Simulation summary

VTi3CN3 in Pmm2; GGA-PBEsol; elastic Debye temperature θ_D 952.3 K
Zn2Ca2Ba in Cmmm; HISS; elastic Debye temperature θ_D 205.6 K